With GGA-PBEsol, we obtain for monoclinic CdInGaSe2Te2 [C2] (under uniaxial strain of +2.4% in the [001] direction) a theoretical band gap of 0.9 eV. With HSE, we obtain for tetragonal Ni8Sn [I4/mmm] ((001) in-plane biaxial strain of +3%, no out-of-plane cell relaxation) (remark: doubtful: it relaxed to a cell whose proportions differ from the given one's by over 8%) a theoretical band gap of 0.0 eV. Calculations on tetragonal Ti4CuAg [P4/mmm] (lattice fixed to that of Ti4AuAg) with DFT-LDA yield a theoretical band gap of 0.0 eV. With GGA-PBEsol, we obtain for RbMgBi [P4/nmm] a theoretical band gap of 0.4 eV. With r²SCAN+SOC, we obtain for Lu6WS12 [R-3] a theoretical band gap of 0.7 eV. Calculations on monoclinic aluminium orthovanadate (AlVO4) [P2/c] (external pressure of 3 GPa) with r²SCAN yield a theoretical band gap of 1.8 eV. With HSE12s, we obtain for monoclinic cobalt monosilicide (CoSi) [P21/c] a theoretical band gap of 0.0 eV. With GGA-PBEsol, we obtain for Ti3Ir2NiSi3 [P-62m] a theoretical band gap of 0.0 eV. With rVV10, we obtain for monoclinic MgSbO2F [P21/m] (under uniaxial strain of +2% in the [001] direction) a theoretical band gap of 3.5 eV. Calculations on cubic Cs3TeO4F [P-43m] ((111) in-plane biaxial strain of +3%, no out-of-plane cell relaxation) with HSEsol+SOC yield a theoretical band gap of 4.9 eV. Calculations on hexagonal NaIrTe2 [P63/mmc] ((0001)-plane biaxial strain: +0.75%) with GGA-PBEsol yield a theoretical band gap of 0.3 eV. In the lab, unstrained As2Te3 (C2/m) shows a band gap of 1.0 eV (298 K). With HSE06+D3(BJ), we obtain for beta-diarsenic tritelluride ((0001)-plane biaxial strain: -1.6%) a theoretical band gap of 0.2 eV. Calculations on hexagonal HfZrCS [P63mc] with r²SCAN+SOC yield a theoretical band gap of 0.0 eV. With M06-SX, we obtain for hexagonal SnSi3 [P-6m2] a theoretical band gap of 0.0 eV. With TASK, we obtain for triclinic AgAuBr2Cl2 [P-1] ((001)-plane biaxial strain: -3%) a theoretical band gap of 0.6 eV. With r²SCAN, we obtain for monoclinic fergusonite lutetium orthoniobate a theoretical band gap of 4.1 eV. With BEEF-vdW, we obtain for Cs2ZnCl4 [I4/mmm] a theoretical band gap of 3.2 eV. With HSE03, we obtain for orthorhombic HfMo2N [Cmmm] a theoretical band gap of 0.0 eV. Calculations on trigonal Hf2Sn3S10 [P-3m1] (applied [11-20]–[0001] shear of +3.6%) with HSE06+D3(BJ) yield a theoretical band gap of 1.9 eV. Calculations on trigonal Eu2O2Se [P-3m1] with HSE (remark: doubtful) yield a theoretical band gap of 1.0 eV. With TASK, we obtain for cubic tetracobalt nitride (Co4N) [Pm-3m] ((111)-plane biaxial strain: +1.5%) a theoretical band gap of 0.0 eV. Measurements on unstrained BeS (F-43m) find a band gap of 5.5 eV. Calculations on cubic beryllium monosulfide (BeS) [F-43m] (lattice fixed to that of BeSe) with GGA-PBEsol yield a theoretical band gap of 3.2 eV. When Nb2O5 (phase not stated) is measured, the band gap is 3.4 eV (approximate). With HSE, we obtain for Nb2O5 [Pmmn] a theoretical band gap of 3.7 eV. Calculations on Cs2CdZrO4 [I-4] with HSE yield a theoretical band gap of 4.4 eV.